ordered W0.5Mo0.5O3, 2D slab, +1% uniaxial strain in its plane, at right angles to a shortest lattice vector by PBEsol => harmonic mean of the directional hole effective masses 1.244 m0
monoclinic ordered Si0.5Ge2.5N4 (space group Pm, #6), +1.6% biaxial strain in the (001) plane by r2SCAN (remark: doubtful) => harmonic mean of the directional hole effective masses 1.583 m0
cubic HfKLaO6Zr (space group F-43m, #216) by WC (remark: doubtful) => harmonic mean of the directional hole effective masses 1.351 m0
ZrS2 (space group Pca21), -1.5% uniaxial strain along [100] by RPBE => harmonic mean of the directional hole effective masses 0.439 m0
ScGe2SbSe5 (space group P3m1) by GLLB-SC => harmonic mean of the directional hole effective masses 0.488 m0
orthorhombic Ba3HfO9Pb2 (space group Amm2, #38) by PBEsol (remark: doubtful: the gap is so narrow that the bands may be inverted) => harmonic mean of the directional hole effective masses 1.176 m0
monoclinic Al2GaInN4 (space group Pm, #6) by PBEsol => harmonic mean of the directional hole effective masses 1.046 m0
monoclinic GeS5Se3Sn3 (space group Pm, #6), -0.8% biaxial strain in the (001) plane by r2SCAN => harmonic mean of the directional hole effective masses 0.596 m0
tetragonal Ba2HfO6Pb (space group P4/mmm, #123), -0.75% biaxial strain in the (001) plane by PBEsol (remark: doubtful) => harmonic mean of the directional hole effective masses 0.561 m0
hexagonal C2GaNb (space group P6_3mc, #186), +3% biaxial strain in the (11-20) plane, other dimensions held by LAK => harmonic mean of the directional hole effective masses 0.747 m0
tetragonal AlO4Ta (space group I4_1md, #109), -1.5% biaxial strain in the (001) plane by PBE => harmonic mean of the directional hole effective masses 1.709 m0, energy relative to the unstrained structure 6.090 meV/atom, average in-plane normal stress (+ tensile, − compressive) -6.007 GPa
trigonal Mg8S4Se3Te (space group P3m1, #156), +2.25% biaxial strain in the (0001) plane, other dimensions held by LDA => harmonic mean of the directional hole effective masses 0.456 m0
Cd2ZnTe3 (space group Imm2), -3% biaxial strain in the (010) plane by LDA => harmonic mean of the directional hole effective masses 0.170 m0, energy relative to the unstrained structure 14.20 meV/atom, average in-plane normal stress (+ tensile, − compressive) -2.418 GPa
In6TeO12 (space group R-3) by PBEsol (remark: doubtful) => harmonic mean of the directional hole effective masses 1.587 m0
tetragonal ordered Zr0.6Ti0.4O2 (space group I4/mmm, #139), at 3 GPa by PBE (remark: doubtful) => harmonic mean of the directional hole effective masses 0.651 m0
trigonal BInN2 (space group P3m1, #156) by PBE => harmonic mean of the directional hole effective masses 0.404 m0